Calculated properties

Formula & Symmetry & Functional & Average volume per atom [Å³ per atom] \\
\hline
HfTiW$_{2}$Si$_{4}$ & Pmm2, no. 25 & SevenNet-0 (machine-learned potential) & 15.6 \\